Simulation summary

* La6AsP2Se3 in C2/m: r2SCAN+rVV10 single-crystal elastic constant C44 76.6 GPa, single-crystal elastic constant C55 35.4 GPa, single-crystal elastic constant C66 30.7 GPa, single-crystal elastic constant C15 21.8 GPa, single-crystal elastic constant C25 -11.5 GPa, single-crystal elastic constant C35 -8.4 GPa
* In<sub>3</sub>Zn<sub>4</sub>Ba<sub>2</sub>Ge in P-4m2: r²SCAN formation energy from the elements -0.4 eV/atom